{"compound": "hydroxylated In2O3 (bixbyite) (111), 3.4 bridging OH/nm^2", "system": "reaction O-H* + SiH3(NiPr2) → O-SiH3* + HNiPr2 (first ligand exchange), surface cell area 1.78 nm²", "method": "r²SCAN+rVV10", "remark": "this method missed its lab check on barriers; a barrierless path may exist; a lower path may exist; the path ends above the lowest product, and the step's own rise may be far lower; the saddle may be that of another motion", "overall kinetic barrier for reaction and desorption (largest cumulative climb between any state and a later one) [eV]": 1.27}
{"compound": "polar o-ZrO2 with 3.12% of the cations replaced by Be and 1.56% of the O sites left vacant as compensation", "system": "(001)-oriented film at -2% epitaxial strain, biaxial, one Zr31BeO63 special quasirandom structure, uniform switching in which polar layers become spacers and vice versa", "method": "LDA", "remark": "not checked against measurements", "switching barrier Eb [meV per formula unit]": 15.3, "end-point energy difference of the switching path (final minus initial) at fixed dopant arrangement [meV per formula unit]": -12.6, "Ps = ΔP/2 along the c axis [μC/cm2]": 52.9}
{"compound": "F substituting for Cu at the Σ5 (310)[001] symmetric tilt grain boundary in fcc Cu", "system": "one F atom per 0.20 nm² of boundary, pulled along its normal at 0 K with the lateral lattice held, 40-site bicrystal 3.6 Å across at its narrowest with boundaries 12 Å apart, strain counted from the clean bicrystal's length, tension positive", "method": "GGA-PBEsol", "normal stress at 0% elongation [GPa]": 1.4, "normal stress at 3% elongation [GPa]": 6.4, "normal stress at 6% elongation [GPa]": 10.3, "normal stress at 9% elongation [GPa]": 12.2, "normal stress at 12% elongation [GPa]": 13.5}
{"compound": "nitrogen adatom on a single layer of WSi2N4 in vacuum, with no substrate", "method": "r²SCAN+rVV10", "remark": "such values missed their lab check", "transition level ε(0/+) measured from the VBM [eV]": -0.46, "transition level ε(0/+) measured down from the CBM [eV]": 2.70, "vacuum-referenced (+1/0) charge transition level [eV]": -5.68, "transition level ε(−/0) measured from the VBM [eV]": 0.68, "transition level ε(−/0) measured down from the CBM [eV]": 1.57, "vacuum-referenced (0/-1) charge transition level [eV]": -4.54}
{"compound": "amorphous In-Zn-O with In:Zn = 5:1", "system": "In atom (neighbours O at 2.07, 2.09, 2.09 and 2.12 Å; nearest metal In at 3.21 Å; 2.21 Å from the defect) at an O vacancy (charge +2; the missing O was bonded to 3 In; nearest metals In at 2.2 Å, In at 2.4 Å, In at 2.7 Å, Zn at 2.9 Å and In at 3.4 Å)", "method": "r²SCAN", "remark": "not checked against measurements; a learned potential made the glass; without the cell's charged background, about 0.2 eV higher per unit of positive charge; with the core hole its sign may differ", "initial-state ΔBE(In 1s) vs. the In mean in the defect-free film [eV]": 0.93, "In 1s binding energy shift in the initial-state approximation, relative to the same atom without the defect [eV]": 0.87}
{"compound": "clean InN (10-10)", "system": "neutral B atom on In's site, surface cell area 1.61 nm²", "method": "r²SCAN+rVV10", "remark": "this method missed its lab check", "surface segregation energy from the 6th atomic layer, negative if favorable [eV]": -2.55, "segregation energy from the 6th to the 2nd atomic layer, negative if favorable [eV]": -1.01, "segregation energy from the 6th to the 3rd atomic layer, negative if favorable [eV]": -0.21, "segregation energy from layer 6 to layer 4, negative if favorable [eV]": -0.17}
{"compound": "clean Si(111)-(2×2) adatom–rest-atom surface", "system": "etch step SF4(g) → F (on 1 Si) + SF3 (on 1 Si) (SF4 breaking its S-F bond), surface unit cell of 1.54 nm²", "method": "RPBE//r²SCAN+rVV10", "remark": "not checked against measurements", "adsorption energy E_ads prior to reaction, with negative values for exothermic adsorption [eV]": -0.04, "energy change from the separated reactants to the product [eV]": -3.06}
{"compound": "hydroxylated monoclinic HfO2(-111), with 2.3 terminal OH and 2.3 bridging OH per nm², after 4.6 exchanges per nm² of OH for F", "system": "one impact of a neutral 25 eV Ar atom, incident along the normal, aimed at a point 0.1 Å from the highest Hf atom, on a line that passes 1.88 Å from F 0.6 Å above the top and 0.10 Å from Hf 0.4 Å below the top, slab at 0 K", "method": "r²SCAN molecular dynamics", "remark": "one trajectory, not a mean", "max. Ar depth relative to the highest host atom (positive below, negative above) [Å]": -1.12, "closest-approach distance r_min of the projectile to any fluorine atom [Å]": 2.09, "closest-approach distance r_min of the projectile to any hafnium atom [Å]": 1.56, "closest-approach distance r_min of the projectile to any oxygen atom [Å]": 2.42}
{"compound": "(0001) face of β-Si3N4 bearing 6.0 NH2 and 6.0 NH per 100 Å²", "system": "reaction N-SiHCl2* + NH2 → N-SiCl2* + NH3 (hydrogen abstraction by a radical; following N-H* + SiHCl3 → N-SiHCl2* + HCl; the grafted Si is bonded to one NH of the surface), 1.50 nm² surface cell", "method": "HSE06-D3(BJ)//r²SCAN+rVV10", "remark": "not checked against measurements", "reaction barrier with respect to the adsorbed initial state [eV]": 0.10, "ETS relative to the separated reactants [eV]": -0.13, "backward activation energy from the adsorbed product complex [eV]": 1.04, "overall kinetic barrier (largest E_later − E_earlier over all pairs of states, counting desorption) [eV]": 0.25}
{"compound": "Co", "space_group": "P6_3/mmc", "system": "under [0001] uniaxial tensile stress", "method": "RPBE", "remark": "past the first instability in PBEsol", "true stress at 27.5% tensile strain [GPa]": 32.3, "true stress at 30% tensile strain [GPa]": 32.1, "true stress at 32.5% tensile strain [GPa]": 31.7}
{"compound": "the reaction CH3OH* → CH3O* + H* on Ru(0001) precovered with 1.9 chd per nm²", "system": "1.59 nm² cell, chd: 1,3-cyclohexadiene", "method": "harmonic transition-state theory on RPBE//rev-vdW-DF2", "remark": "the reactant is unbound in this method, so this means little", "base-10 logarithm of the forward reaction rate constant in s⁻¹ at 200 °C": 7.5, "base-10 logarithm of the forward reaction rate constant in s⁻¹ at 300 °C": 8.4, "base-10 logarithm of the forward reaction rate constant in s⁻¹ at 400 °C": 9.1}
{"compound": "glassy GaF3", "system": "ligand transfer F* + Si(CH3)4 → CH3* + SiF(CH3)3, which hands CH3 to a top Ga atom (originally bonded to 5 F), surface unit cell of 1.39 nm²", "method": "rev-vdW-DF2//r²SCAN+rVV10", "remark": "not checked against measurements; one site of one small amorphous model", "adsorption energy E_ads prior to reaction, with negative values for exothermic adsorption [eV]": -0.47, "energy of the adsorbed product state with respect to the separated reactants [eV]": -0.91, "energy change of reaction at infinite separation of reactants and products, using the lowest-energy form of the surface found [eV]": -1.33}
{"compound": "amorphous In-Ga-O with In:Ga = 2:1", "system": "O atom (bonded to 2 In and 2 Ga; to 1 In and 2 Ga without the defect; 2.59 Å from the defect) at an O vacancy holding one H (charge -1; as H on metal; the missing O was bonded to 2 In and 1 Ga; nearest metals Ga at 1.5 Å, In at 2.0 Å, In at 2.6 Å, In at 3.2 Å and Ga at 3.2 Å)", "method": "r²SCAN", "remark": "such values missed their lab check; a learned potential made the glass; it may ionize in a larger cell; metals trap two of the electrons, and in HSE06 such forms are almost never as stable as charge +1", "¹⁷O QCC (C_Q) [MHz]": -2.24, "η (EFG)": 0.38}
{"compound": "CCHCC(O)CH2CH2CC* dissociation into CCCH2CH2CO* and CCHC* on Ir(100)", "method": "harmonic transition-state theory on rev-vdW-DF2", "remark": "this method missed its lab check on barriers", "base-10 logarithm of the forward reaction rate constant in s⁻¹ at 200 °C": 2.8, "base-10 logarithm of the forward reaction rate constant in s⁻¹ at 300 °C": 4.6, "base-10 logarithm of the forward reaction rate constant in s⁻¹ at 400 °C": 6.0, "log10 of the reverse reaction rate per site in s⁻¹ at unit coverages and 300 °C": 6.0}
{"compound": "Si on Hf's site near the interface of monoclinic HfO2(001) on amorphous SiO2", "system": "0.4 Å into the monoclinic HfO2 from interface 2, at a site bonded to 7 O", "method": "HSE06", "remark": "one site in one model; involves a charge at which the stack's own anions bond to each other; this method missed its lab check", "ε(+2/0) − E_VBM (monoclinic HfO2) [eV]": 1.29, "ε(+2/0) below the conduction band minimum of monoclinic HfO2 [eV]": 4.40, "trap energy ET − EV for the +2/0 transition, with respect to the a-SiO2 valence band [eV]": 1.90, "E_CBM(a-SiO2) − ε(+2/0) [eV]": 5.57}
{"compound": "rhombohedral perovskite LaAlO3", "system": "calcium-on-lanthanum substitution complexed with an oxygen monovacancy, most favourable atomic arrangement for each defect charge", "method": "HSE06", "remark": "rough, as the host's stress is far from linear; the supercell may bias an open shell's anisotropy; not checked against measurements", "formation energy relative to the unstrained crystal at -1.5% hydrostatic volume strain, defect charge 0 [meV]": -60, "formation energy relative to the unstrained crystal at +1.5% hydrostatic volume strain, defect charge 0 [meV]": 48, "E_form(ε_biax = +2%) − E_form(ε_biax = 0), (001) plane, q = 0 [meV]": 62, "formation energy at -1% strain under [100] uniaxial stress relative to the unstrained crystal, charge state 0, energetically most favourable orientation [meV]": -24, "formation energy at +1% strain under [100] uniaxial stress relative to the unstrained crystal, charge state 0, energetically most favourable orientation [meV]": 2}